First-principles data

TiV2O4 [Cmmm] was studied in r²SCAN+rVV10, where its highest magnetic moment on any atom equals 1.91 Bohr magnetons, its saturation magnetisation μ_0M_s equals 0.00 T and its lowest energy among non-FM spin configurations, referenced to FM equals -292 meV per magnetic atom.

The (20-21) surface of Sc6Sn2O [P-3m1] was studied in r2SCAN, where its workfunction equals 3.5 eV.

ZrSn7O16 [Immm] was studied in HSE06, where its calculated Eg (with SOC) equals 3.36 eV, its density ρ equals 6.72 g/cm³ and its ΔE vs. competing phases equals 17 meV per atom.

HfVGe(110) [I4/mmm] was studied in r2SCAN, where its surface energy σ equals 2.1 J/m².